Computed values

[DFT (r2SCAN)] Li1 N3 V2 [C2/m]: formation energy = -1.13 eV/atom